monoclinic Sr2LaCu9 (C2/m), Li_Cu (site 3 of 3), site fraction 1/27 / HSE03 / mean density of states in a window of roughly ±0.4 eV centred on EF: 0.443 states/eV per atom
monoclinic ordered Sn0.3Ge0.6Si0.1 (Cm), Sb_Ge (site 2 of 6), site fraction 1/18 / TPSS / mean density of states in a window of roughly ±0.4 eV centred on EF: 0.180 states/eV per atom
tetragonal Pd5Ni3 (P4/mmm) / PBEsol / mean density of states in a window of roughly ±0.4 eV centred on EF: 1.464 states/eV per atom / spin polarization near EF: -52.79 % / highest spin moment of any atom: 0.904 μB
monoclinic Pt3Ni5Ge3Si5 (Cm), Co_Ni (next to 3 Ge, 3 Ni, 1 Pt and 3 Si), site fraction 1/10 / HSE12 / mean density of states in a window of roughly ±0.4 eV centred on EF: 0.206 states/eV per atom
hexagonal CrSnO2 (P63/mmc), neutral Sn_Cr, supercell size: 32 atoms / PBEsol / mean density of states in a window of roughly ±0.4 eV centred on EF: 0.154 states/eV per atom / spin polarization near EF: 14.55 % / M_tot per cell: 20.62 μB / highest spin moment of any atom: 2.550 μB
hexagonal HfPtGa (P-62c), Ta_Hf, site fraction 1/12 / MS1 / mean density of states in a window of roughly ±0.4 eV centred on EF: 0.326 states/eV per atom
hexagonal MnFe6Ga (P-6m2) / r2SCAN / mean density of states in a window of roughly ±0.4 eV centred on EF: 0.747 states/eV per atom / spin polarization near EF: -52.46 % / highest spin moment of any atom: 3.434 μB
tetragonal ZrNbSi2As2 (P4mm), neutral V_Nb, supercell size: 24 atoms / r2SCAN / mean density of states in a window of roughly ±0.4 eV centred on EF: 0.312 states/eV per atom